Simulation summary

Calculations on Co2ZrGe4O12 (P4/nbm) with r²SCAN+U yield a me* of 0.50 m0.
Calculations on Br5CsIn2Zn (I4/mcm, #140) with r²SCAN+rVV10 yield a per-atom electron population of the occupied In(5p) states of 0.8, a per-atom electron population of the occupied Br(4p) states of 5.5 and a Br 4p-band center vs. VBM (occupied states) of -2.36 eV.
Calculations on Li2TeO4 (P4122) with r2SCAN yield a main component Vzz of the EFG tensor at Te of -11.0 ×10²¹ V/m² and an electric field gradient asymmetry η at the tellurium nucleus of 0.81.
With r²SCAN+U, we obtain for Cs3VF6 (P21/c) an E(VB) − E(VB−1) in the spin channel of the valence-band maximum of 0.00 eV.